DFT results

With r²SCAN+rVV10//rev-vdW-DF2, we obtain for cyclo[CH(SiH3)CHCHCHCH] adsorbed on Si/Ti-terminated C54-TiSi2(131) (axes a < b < c) (remark: the same calculation in rev-vdW-DF2 missed its lab check) an adsorption energy E_ads (negative = bound) of -2.48 eV and a formation energy relative to SiH4(g), CH4(g) and H2(g) of 4.29 eV. With PBE0-D3(BJ)//ωB97X-D3(BJ), we obtain for the gas-phase dissociative electron attachment e⁻ + YCl3(NCMe) → YCl3⁻ + MeCN (NCMe: acetonitrile) (remark: not checked against measurements) a reaction threshold energy from thermochemistry at 0 K of -0.21 eV.